DFT results

According to r2SCAN, a-Zn0.68In0.32O1.16 (remark: a learned potential made the glass) has a dielectric constant κ (static) of 13.8. According to r2SCAN, a-Ge18S32Te50 (remark: a learned potential made the glass) has a dielectric constant κ (static) of 15.4.